substitutional Ir on the Cu site in amorphous Cu₅₀Ta₅₀, site average
functional: r²SCAN
remark: not checked against measurements; a learned potential made the glass; only 2 sites gave a value; sites were chosen for an easy hop of the host's atom
defect-pair binding energy with a neighbouring V_Cu (positive: attractive, negative: repulsive): 0.09 eV
migration barrier into a neighboring Cu vacancy: 1.00 eV

W on Cu's site in amorphous Cu50Ta50, mean over sites
functional: RPBE on r2SCAN geometries
remark: not checked against measurements; a learned potential made the glass; only 1 site gave a value; sites were chosen for an easy hop of the host's atom
defect-pair binding energy with a neighbouring V_Cu (positive: attractive, negative: repulsive): -0.13 eV
migration barrier into a neighboring Cu vacancy: 1.07 eV